DFT results

PBEsol gives monoclinic ordered Zr0.5Ti0.5N (space group C2/m) a lattice constant a of 5.384 Å, a lattice constant b of 9.346 Å, a lattice constant c of 5.371 Å and a β of the conventional cell of 109.2 °.